## ordered Na0.5Li0.5Se0.25S0.75 in P3m1, #156
revPBE results
remark: doubtful: the cell and its end members may not have kept one structure
E_mix (ref. NaLiS2 and NaLiSe2, both P3m1): 1.160 meV/atom

## ordered Sb2Se1.5Te1.5 in C2/m, #12
PBEsol results
lattice constant a: 19.57 Å
b: 4.143 Å
lattice constant c: 7.183 Å
ρ_calc: 6.352 g/cm3
average nearest-neighbour interatomic distance: 2.883 Å
conventional unit-cell parameter β: 96.54 deg

## Y-Ni-Pd-Al compound Y3Ni2PdAl3 in P-6, #174
r²SCAN+rVV10 results
electronic density of states near the Fermi level (within about 0.4 eV): 0.651 states/eV per atom
E_mix (ref. YNiAl and YPdAl, both P-62m): -10.80 meV/atom

## KGdO2 (potassium gadolinium oxide) in R-3m, #166
r²SCAN results
maximum site-projected spin moment: 6.749 μ_B

## ordered In0.25Ga0.25Al0.5P in R3m, #160
GFN1-xTB (tight binding) results
stiffness matrix element C44: 28.96 GPa

## (100) ordered Ge0.5Si0.5O2 surface in Pmn2_1, #31, 8.4 Å thin film
HSE06@PBE results
electron affinity χ: 5.40 eV

## TaGeSi in Cm, #8
MACE-MPA-0 (machine-learned potential) results
cell volume per atom: 15.5 Å^3/atom

## WTiRu2O8 (tungsten titanium ruthenium oxide) in Cmm2, #35, F on the O site (site 1 of 4), 12.5% F doping
PBE results
lattice constant a: 6.667 Å
b: 6.954 Å
lattice constant c: 5.787 Å
average distance from the dopant site to its 3 nearest neighbors: 2.196 Å
relative change in volume per atom: 2.793 %

## WNb2CN2 in Amm2, #38, Bi on the Nb site (next to 2 C and 4 N), site fraction 1/10
AM05 results
electronic density of states near the Fermi level (within about 0.4 eV): 0.179 states/eV per atom

## ordered NiPtGe0.5Si1.5 in Pm, #6
PBE results
ΔHf: -0.52 eV per atom

## RbC8 (rubidium carbide) in P6/mmm, #191, (10-10) surface, 17.2 Å thin film
PBE results
vacuum work function: 2.85 eV

## Bi2Te3 (bismuth telluride) in R-3m, #166, freestanding sheet, 1-layer
PBE results
calculated smallest valence-to-conduction band gap at the same k-point: 1.289 eV
lab value: bulk Bi2Te3 (R-3m): smallest direct gap = 0.18 eV